Si₂₈B₆P₄O₇₅ glass (a borophosphosilicate with Si, B and P in the atomic proportions 14:3:2), reaction Si-O + CH3OH → Si-OCH3 + H-O of one molecule with one Si-O bond, at one 1.66 Å bond picked for a low transition state, with the attacked Si bonded to 4 O, and the leaving O to 1 P and 1 Si at an angle of 123° to the bond, before the molecule comes | r²SCAN+rVV10 (remark: the glass is a bond-switching model) | Bader charge of the attacked Si 3.26 e | Bader charge of the leaving O -1.59 e
pre-reaction complex of the gas-phase ligand exchange Ru(CH₃)₂Cl₂ + Al(CH₃)₃ → Ru(CH₃)₃Cl + Al(CH₃)₂Cl, on the triplet surface | ωB97X-D3(BJ) | entropy at 298 K and 1 bar relative to the separated reactants -193.0 J/(mol K) | Ru-Al distance (additional bond between the two reactants) 2.64 Å | Ru-Al Mayer bond order (additional bond between the two reactants) 0.20 | Ru-C distance (additional bond between the two reactants) 2.70 Å | Ru-C Mayer bond order (additional bond between the two reactants) 0.18 | total Hirshfeld charge on the first reactant's atoms 0.09 e
InGaZnO₄ [P2/m, #10], defect pair of N on the O site and N on the O site, Ga and Zn ordered in rows, charge +1, spin 1/2, on the O site with 2 Ga and 2 Zn at a mean 1.99 Å and the O site with 2 Ga and 2 Zn at a mean 1.99 Å, about C2h symmetry, nucleus: Ga with 5 O at 1.88 to 2.16 Å, 3.55 Å from the atom with the most spin, mean of 4 alike | r²SCAN on HSE06 geometries (remark: the isotropic part lacks core polarization; in a test radical the isotropic part was over 25% off the all-electron value) | isotropic ⁶⁹Ga hyperfine coupling a -3.32 MHz | axial ⁶⁹Ga hyperfine coupling b (A∥ = a + 2b) 0.33 MHz
single interstitial K atom in a-Ta₄N, largest-void insertion with ionic relaxation, mean of the per-site values | PBEsol on r²SCAN geometries (remark: not checked against measurements; a learned potential made the glass) | solution energy (against bulk K) 4.50 eV
rutile GeO₂ [P4₂/mnm, #136], defect pair of Ga on the Ge site and Si on the Ge site, charge +1, spin 1, about Cs symmetry, nucleus: O with 1 Si at 1.85 Å, 1 Ge at 2.07 Å and 1 Ga at 2.10 Å, 3.09 Å from the atom with the most spin | PBEsol on HSE06 geometries (remark: not a gapped ground state in this method) | isotropic ¹⁷O hyperfine coupling a -10.1 MHz | axial ¹⁷O hyperfine coupling b (A∥ = a + 2b) -34.5 MHz | quadrupole coupling eQVzz/h of ¹⁷O -3.15 MHz | net spin on the atom (in its Voronoi cell) 0.459 electrons
hydroxylated monoclinic HfO2(-111), with 2.3 terminal OH, 2.3 bridging OH and 2.3 H2O per nm², one impact of a neutral 50 eV Ar atom, incidence: normal, impact parameters: 1.16 Å (H, 0.2 Å above origin) and 1.18 Å (O, 0.3 Å below origin), slab temperature: 0 K, depth origin: topmost host atom, positive downward | r²SCAN molecular dynamics (remark: the total energy wasn't well conserved; one trajectory, not a mean) | kinetic energy of the projectile (at 176.5 fs) 8.66 eV
BN [P6₃mc, #186], WZ, (0001)[21̄1̄0] shear loading, other σij = 0 | DFT-r2SCAN | distance between the B-N neighbours that the load stretches most (at 0% shear strain) 1.577 Å | distance between the B-N neighbours that the load stretches most (at 1.4% shear strain) 1.577 Å | distance between the B-N neighbours that the load stretches most (at 3.5% shear strain) 1.578 Å | distance between the B-N neighbours that the load stretches most (at 7% shear strain) 1.582 Å | distance between the B-N neighbours that the load stretches most (at 10.5% shear strain) 1.589 Å | distance between the B-N neighbours that the load stretches most (at 14% shear strain) 1.598 Å
pristine Ir(111), band of the rock of CH3 bonded to Si (the highest in wavenumber of 3 such; 3 modes per cell) at the reacting site after the step SiHMe3 → SiMe3* + H*, in-plane cell area of 1.0 nm² | DFT-PBEsol (remark: such values missed their lab check in r2SCAN+rVV10; the product may have lower forms) | harmonic wavenumber (intensity-weighted mean) 782 cm-1
gaseous InMe3(NH3), name: amminetrimethylindium | G0W0@ωB97X-D3(BJ)//ωB97X-D3(BJ) | binding energy of occupied level 1 (counted from the highest, with levels of like energy grouped) 8.6 eV
a free-standing (-111) film of 6 cation layers cut from monoclinic (P21/c) HfO2, bare, doped with 2 Sc for Hf and 1 O vacancy per 44 Å² cell, dopants in the second cation layer | LDA on r²SCAN+rVV10 geometries (remark: the same calculation in r2SCAN+rVV10 missed its lab check; includes a move of the O vacancy to the surface) | segregation energy from the film's middle (negative if favorable) -0.386 eV per Sc
S-doped Σ9 (114)[11̄0] symmetric tilt grain boundary in fcc Rh, replacing Rh, 3.26 solute atoms per nm² | PBEsol + Landauer transport (remark: the same calculation in r2SCAN missed its lab check on pure metals' clean boundaries; the solute changed the boundary's structure; may not be converged) | specific resistance added to the clean boundary's 0.126 fΩ m² | specific resistance 0.545 fΩ m² | mean electron reflection probability 56.2 % | Landauer conductance per area 1.031 ×10¹⁵ S/m²
Cu(hfac)(cod) adsorbed on Al-terminated θ-CuAl2(001) precovered with 3.8 C2H5 per nm², 1.83 nm² cell, cod: 1,5-cyclooctadiene, hfac: hexafluoroacetylacetonate | rev-vdW-DF2 (remark: this method missed its lab check on clean surfaces; the layer rearranges into a higher form than its reference, and a lower one may exist; an adsorbed state may be short-lived; it may split as it lands) | adsorption energy (negative if bound) -2.30 eV
gaseous RuMeCl3, name: trichloro(methyl)ruthenium | binary-encounter-Bethe (BEB) theory on G0W0 levels//ωB97X-D3(BJ) (remark: not checked against measurements; a ground state's spin is unsure) | electron-impact ionization rate coefficient (Maxwellian electrons, kT = 2 eV) 4.6e-16 m³/s | electron-impact ionization rate coefficient (Maxwellian electrons, kT = 3 eV) 4e-15 m³/s | electron-impact ionization rate coefficient (Maxwellian electrons, kT = 5 eV) 2.6e-14 m³/s | electron-impact ionization rate coefficient (Maxwellian electrons, kT = 10 eV) 1.4e-13 m³/s
alpha-MoTe₂, Fe on the Mo site | DD-RSH-CAM (remark: this charge state isn't settled) | distance from the Fe atom to its nearest neighbour, Te (charge -2) 2.68 Å | displacement of the Fe atom from the lattice site (charge -2) 0.03 Å
heavily sulfur-doped silicon (Fd-3m, 3.12% of sites substituted, 1.5×10²¹ cm⁻³), non-SOC calculation, ordered array of neutral impurities, host at its undoped r2SCAN lattice constants | LAK on r²SCAN geometries (remark: not checked against measurements) | computed band gap of the undoped host 1.137 eV
rutile SnO2 [P42/mnm], Zn on Sn's site next to a vacancy of O, charge +1, spin 1/2, about Cs symmetry, nucleus: Sn with 6 O at 2.06 to 2.08 Å, 4.82 Å from the atom with the most spin, mean of 2 alike | PBEsol on HSE06 geometries (remark: the isotropic part lacks core polarization) | isotropic ¹¹⁹Sn hyperfine coupling a 23.1 MHz | axial ¹¹⁹Sn hyperfine coupling b (A∥ = a + 2b) -0.25 MHz
Ni₂Al₃ [P3̄m1, #164], interstitial Cl atom, another low-energy site, Cl takes the site of one Ni and kicks it out, Cl with 4 Al neighbors and 0.69 Å from the nearest ideal Ni site, host Ni off-lattice | RPBE on rescaled r²SCAN geometries (remark: not checked against measurements; the lowest interstitial has a host atom off its site, which may take a high barrier to reach) | relative energy (above r2SCAN's most stable site, which has Cl next to 4 Al, host Ni displaced off the lattice sites; without zero-point energy) 0.03 eV
Hf(CH₂)(CH₃)* dissociation into Hf(CH₃)* and CH₂* on the Hf/N-terminated HfN(100) surface | rev-vdW-DF2 | Hf-C distance in the transition state (breaking bond) 3.30 Å | magnitude of the transition state's imaginary frequency (rigid slab) 68 cm-1 | net Bader charge on the adsorbate in the transition state -0.78 e | zero-point correction to the forward barrier 0.01 eV
the reaction HCOOH* → CHOH* + O* on Mo(110) precovered with 1.7 C6H6 per nm², 1.75 nm² cell | optB88-vdW//rev-vdW-DF2 (remark: not checked against measurements) | reaction energy (each species adsorbed separately) -1.02 eV
OH-covered amorphous Al₂O₃ (7.2 nm⁻²), etch step *Al + *OH + HI(g) → *Al-I + H2O(g) (HI turning OH into H2O), surface area of 1.11 nm² per cell | r²SCAN+rVV10 (remark: not checked against measurements; a better way to the gas may need less; one patch of a glass that a learned potential made; other bonds change too; the surface is metastable, as it has a lower form) | desorption energy of the gaseous product 0.66 eV
amorphous ternary oxide containing indium and zinc in a mole ratio of 1 to 3, interstitial H (charge +1) | DFT-r2SCAN (remark: not checked against measurements; a learned potential made the glass; with the core hole its sign may differ; some sites include a lasting rearrangement of the glass) | scatter (1σ) of the initial-state O 1s binding-energy shift (among 31 sites, each averaged over the O other than a hydroxyl's within 4 Å of the defect, relative to the same atoms without it) 0.06 eV
(001)-oriented anatase TiO₂ after surface hydroxylation (4.7 × 10¹⁴ terminal OH groups/cm²), N atom (bonded to 2 C and Hf; one of 2 alike) of intact adsorbed HfCp(NMe2)3, adsorption density 0.78 nm⁻² | PBEsol ΔSCF on r²SCAN+rVV10 geometries (remark: its lab check passed, but had no case like this; the real surface's full reconstruction is left out; at best metastable, as a reacted form is lower) | core-level N 1s binding energy (from the vacuum level of the adsorbate-free surface, calibrated to one measured line) 403.10 eV
amorphous indium gallium zinc oxide with an atomic ratio of In:Ga:Zn = 1:2:1, O atom (bonded to 1 In and 3 Ga; 3.86 Å from the defect) at interstitial H (charge -1; as a hydroxyl; nearest metals Ga at 2.5 Å, Ga at 2.5 Å, Ga at 2.8 Å, In at 2.8 Å and In at 3.0 Å) | DFT-r2SCAN (remark: such values missed their lab check; a learned potential made the glass; it may ionize in a larger cell; metals trap two of the electrons, and in HSE06 such forms are almost never as stable as charge +1; includes a lasting rearrangement of the glass; the sign means little, as η is near 1) | quadrupole coupling C_Q of ¹⁷O -1.41 MHz | field-gradient asymmetry η 0.90
GaN, defect pair of Fe on the Ga site and Si on the Ga site, charge 0, C1 symmetry, local vibrational mode: the highest of 8, mainly a stretch of N-Si | RPBE at r²SCAN's lattice | harmonic wavenumber 827 cm-1
As₂Se₃ (amorphous), reaction As-As + HF → As-F + H-As of one molecule with one As-As bond, representative 2.51 Å As–As bond, attacked As with 2 Se + 1 As neighbours, leaving As with 2 Se + 1 As at 94° and 101° to the bond | r²SCAN on r²SCAN+rVV10 geometries (remark: the same calculation in r2SCAN+rVV10 missed its lab check on reaction energies; a learned potential made the glass) | reaction energy (from the free gas and the empty glass, negative if favourable) 0.87 eV
polar o-ZrO₂ co-doped on the cation sublattice with Al (6.25%) and Ta (6.25%), (001) film under -2% biaxial strain, one quasirandom Zr₂₈Al₂Ta₂O₆₄ supercell, lowest of the unconstrained polarization-reversal paths found, 32 f.u. reversed | r²SCAN+rVV10 (remark: not checked against measurements) | switching barrier 26.8 meV per formula unit
beta-MoSi2 [P6222], interstitial Ar | DFT-r2SCAN (remark: this charge state isn't settled; may be far off, from a poor partition) | Bader charge of the Ar atom (defect charge +2) -0.42 e | Bader charge of the Ar atom (defect charge 0) -0.39 e | Bader charge of the Ar atom (defect charge -2) -0.35 e
post-reaction complex of the ligand exchange WH(CH₃)₅ + BH₃ → WH₂(CH₃)₄ + BH₂CH₃ in the gas phase, S = 0 | ωB97X-D3(BJ) | W-C distance (bond that the reaction breaks) 3.77 Å | W-C Mayer bond order (bond that the reaction breaks) 0.00 | B-H distance (bond that the reaction breaks) 1.29 Å | B-H Mayer bond order (bond that the reaction breaks) 0.54 | W-H distance (bond that the reaction forms) 1.89 Å | W-H Mayer bond order (bond that the reaction forms) 0.40
α-cristobalite SiO₂(101) with a single-silanol density of 4.9 nm⁻², reaction O-H* + Al2Me6 → O-Al2Me5* + CH4 (first ligand exchange), in-plane supercell area of 1.63 nm² | r²SCAN+rVV10 | change in the cell's outward dipole (after the step, with any gaseous product gone, from the surface before the step) 0.08 e Å
hexagonal La₂O₃, defect pair of Al on the La site and N on the O site, charge +2, spin 1/2, on the O site with 4 La at a mean 2.39 Å, about C1 symmetry, nucleus: La with 6 O at 2.31 to 2.70 Å and 1 N at 2.65 Å, 2.65 Å from the atom with the most spin | PBEsol on HSE06 geometries (remark: the isotropic part lacks core polarization) | isotropic ¹³⁹La hyperfine coupling a -4.47 MHz | axial ¹³⁹La hyperfine coupling b (A∥ = a + 2b) 3.88 MHz
WC [P6̄m2, #187], Be impurity, chemical-potential range limited by precipitation of the pure elements or by vacancies forming spontaneously, without other compounds as competing phases | RPBE on r²SCAN geometries (remark: the same calculation in r2SCAN missed its lab check) | equilibrium activation energy of diffusion by C vacancies, from its most stable site (W-rich) 6.92 eV | equilibrium activation energy of diffusion by C vacancies, from its most stable site (C-rich) 7.73 eV
clean silver (111) surface, ordered monolayer of the phosphonic acid C6H2F5O3P (R-PO(OH)2 → RPO3H* + ½ H2, R = pentafluorophenyl), 2.78 molecules/nm², 1 per cell | r²SCAN+rVV10 on rev-vdW-DF2 geometries (remark: not checked against measurements) | reaction energy per molecule (from the uncoated surface and the gas, negative if favourable) -1.68 eV | work function of the uncoated surface 4.53 eV